DFT results

Task: estimate the r²SCAN + T-matrix and Boltzmann transport result for a substitutional Na impurity at the C site in beta-SiC (1E20 defects/cm3, defect charge +2 e, 1 unpaired e⁻, Na relaxed away from the ideal site, free-carrier scattering not included) (remark: this method missed its lab check on dopants that give free carriers; the defect's scattering is probably a little low; leaves out scattering by the defect's spin or reorientation; rough, as an atom is too loosely held to be harmonic).
Answer: κ_L reduction at 300 K 69 % and extra thermal resistivity at T = 300 K 4.4 m K/kW